DFT results

TlSe-type InGaSe$_2$(100) surface, 4.0 Å thick film by r2SCAN → E$_{vac}$ − E$_{VBM}$ 5.56 eV